Computed values

Q: What does HSE06 give for Mg₄SSe₃ (space group Pmm2) (remark: doubtful)?
A: The hole effective mass m_h* harmonically averaged over directions is 0.872 m0.

Q: What does mBEEF give for CH₃F₂NOS (space group P1̄) (P = 2 GPa) (remark: doubtful)?
A: The hole effective mass m_h* harmonically averaged over directions is 5.455 m0.